Simulation summary

Within PBE+D3(BJ), Mo1 Se4 Ta1 [C2/m] is found to have an a of 25.77 Å, a lattice parameter b of 3.350 Å, a unit-cell edge length c of 5.818 Å, a mass per unit volume of 8.041 g/cc, a ⟨dNN⟩ of 2.551 Å and a lattice angle β of the conventional cell of 102.9 °.